monoclinic Tl2Tb2HfS6 in C2/m, no. 12 / r²SCAN+rVV10 (remark: 4f levels left out) / calculated energy band gap 1.7 eV
orthorhombic Cr2FeRhN in Pmm2, no. 25 / r2SCAN / calculated energy band gap 0.0 eV
monoclinic Rb2KTl3F6 in C2/m, no. 12 / HSE06 / calculated energy band gap 4.6 eV
monoclinic Ti2Br3Cl3 in Pm, no. 6 / HSE06 / calculated energy band gap 2.5 eV
tetragonal Fe4NiRh3 in I4/mmm, no. 139 / r2SCAN / calculated energy band gap 0.0 eV
monoclinic C5H12ClNO in P21/c, no. 14 / HSE06 / calculated energy band gap 7.4 eV
orthorhombic Ba4TeSe2S in Imma, no. 74 / HSE06 / calculated energy band gap 2.6 eV
trigonal RbLuCu2P2 in P-3m1, no. 164 / HSE06 / calculated energy band gap 0.0 eV